First-principles data

With r2SCAN meta-GGA, we obtain for diffusion of the pair of substitutional Ta and a vacancy on Si sites along the (112)[1-10] symmetric tilt grain boundary in C11b MoSi2 (remark: not checked against measurements) a migration energy barrier in the [1-10] direction of 3.69 eV, a migration energy barrier in the [11-1] direction of 5.04 eV, a migration barrier along the easiest direction, referenced to bulk of 2.46 eV and a migration barrier in the easiest direction minus the bulk's, plus the segregation energy of -0.30 eV.